Task: estimate the LAK on r2SCAN geometries result for a Zn atom (with a share of the trapped electrons; neighbours O at 1.91, 2.04 and 2.12 Å; nearest metal In at 2.48 Å; 2.24 Å from the defect) at interstitial H (charge -1; as a hydroxyl; nearest metals Zn at 2.2 Å, Zn at 2.4 Å, In at 2.8 Å, Ga at 2.9 Å and Zn at 3.1 Å) in glassy InGaZnO4 (remark: such values missed their lab check; a learned potential made the glass; metals trap two of the electrons, and in HSE06 such forms are almost never as stable as charge +1; includes a lasting rearrangement of the glass; the sign means little, as η is near 1).
Answer: C_Q(⁶⁷Zn) -23.6 MHz and EFG tensor asymmetry 1